Simulation summary

[r2SCAN on HSE06 geometries] C-type Y2O3, Bi on the Y site, defect charge -3, S = 1/2, Y position (6 × O, d_avg = 2.28 Å), ~C1 point symmetry (remark: this charge is never the stable one): summed spin population Σρ(Bi) = 0.48 electrons, summed spin population Σρ(O) = 0.39 electrons, summed spin population Σρ(Y) = 0.12 electrons
[DFT-HSE06] alpha-quartz SiO2 [P3221], Bi on the Si site, defect charge 0, electron spin 1/2, point symmetry ~C1: summed spin population Σρ(Bi) = 0.23 electrons, summed spin population Σρ(O) = 0.76 electrons, summed spin population Σρ(Si) = 0.01 electrons